Calculated properties

Crystal  Symmetry  Functional  Result
Tl2Pu2HfSe6  C2/m  r2SCAN+rVV10  electric field gradient Vzz at Tl -6.14 ×10²¹ V/m²; asymmetry parameter η of the Tl EFG tensor 0.00; electric field gradient Vzz at Hf -2.31 ×10²¹ V/m²; asymmetry parameter η of the Hf EFG tensor 0.92; size of the Hf NMR quadrupolar coupling CQ 188 MHz; highest ν_NQR(Hf) 36.7 MHz
C18H20N2  P21/c  r2SCAN+rVV10  electric field gradient Vzz at N -9.06 ×10²¹ V/m²; asymmetry parameter η of the N EFG tensor 0.12; size of the N NMR quadrupolar coupling CQ 4.48 MHz; highest ν_NQR(N) 3.49 MHz
W3MoSe6S2  P3m1  r2SCAN+rVV10  electric field gradient Vzz at Mo -6.52 ×10²¹ V/m²; asymmetry parameter η of the Mo EFG tensor 0.00; size of the Mo NMR quadrupolar coupling CQ 3.47 MHz; highest ν_NQR(Mo) 1.04 MHz
LiCr(PO4)(OH)  P-1  r2SCAN+U  electric field gradient Vzz at Li 0.125 ×10²¹ V/m²; asymmetry parameter η of the Li EFG tensor 0.70; size of the Li NMR quadrupolar coupling CQ 0.121 MHz; highest ν_NQR(Li) 0.065 MHz; electric field gradient Vzz at H 3.56 ×10²¹ V/m²; asymmetry parameter η of the H EFG tensor 0.08
LiMn(CO3)2  P-1  r2SCAN+U  electric field gradient Vzz at Li -0.135 ×10²¹ V/m²; asymmetry parameter η of the Li EFG tensor 0.41; size of the Li NMR quadrupolar coupling CQ 0.131 MHz; highest ν_NQR(Li) 0.067 MHz; electric field gradient Vzz at Mn -4.20 ×10²¹ V/m²; asymmetry parameter η of the Mn EFG tensor 0.11
Y3BiO6  Cmc21  DFT-r2SCAN  electric field gradient Vzz at Bi -24.6 ×10²¹ V/m²; asymmetry parameter η of the Bi EFG tensor 0.28; size of the Bi NMR quadrupolar coupling CQ 251 MHz; highest ν_NQR(Bi) 41.6 MHz
TlAgSeO4  I-4  DFT-r2SCAN  electric field gradient Vzz at Tl 3.43 ×10²¹ V/m²; asymmetry parameter η of the Tl EFG tensor 0.00; electric field gradient Vzz at Ag 14.8 ×10²¹ V/m²; asymmetry parameter η of the Ag EFG tensor 0.00; electric field gradient Vzz at Se 0.49 ×10²¹ V/m²; asymmetry parameter η of the Se EFG tensor 0.00
V5Co  Cmmm  DFT-r2SCAN  electric field gradient Vzz at Co 3.23 ×10²¹ V/m²; asymmetry parameter η of the Co EFG tensor 0.75; size of the Co NMR quadrupolar coupling CQ 32.8 MHz; highest ν_NQR(Co) 6.61 MHz
Rb4SnGeSe6  P1  r2SCAN+rVV10  electric field gradient Vzz at Sn -12.1 ×10²¹ V/m²; asymmetry parameter η of the Sn EFG tensor 0.92; electric field gradient Vzz at Ge -8.19 ×10²¹ V/m²; asymmetry parameter η of the Ge EFG tensor 0.82; size of the Ge NMR quadrupolar coupling CQ 38.8 MHz; highest ν_NQR(Ge) 6.10 MHz
Sc2MgIn5  Amm2  DFT-r2SCAN  electric field gradient Vzz at Mg -0.52 ×10²¹ V/m²; asymmetry parameter η of the Mg EFG tensor 0.69; size of the Mg NMR quadrupolar coupling CQ 2.52 MHz; highest ν_NQR(Mg) 0.701 MHz
K2TiS3  C2/c  r2SCAN+rVV10  electric field gradient Vzz at K 1.66 ×10²¹ V/m²; asymmetry parameter η of the K EFG tensor 0.73; size of the K NMR quadrupolar coupling CQ 2.42 MHz; highest ν_NQR(K) 1.31 MHz; electric field gradient Vzz at Ti -1.21 ×10²¹ V/m²; asymmetry parameter η of the Ti EFG tensor 0.14
LaBiS  I4/mmm  r2SCAN+rVV10  electric field gradient Vzz at La -3.24 ×10²¹ V/m²; asymmetry parameter η of the La EFG tensor 0.00; size of the La NMR quadrupolar coupling CQ 16.1 MHz; highest ν_NQR(La) 3.46 MHz; electric field gradient Vzz at Bi -88.5 ×10²¹ V/m²; asymmetry parameter η of the Bi EFG tensor 0.18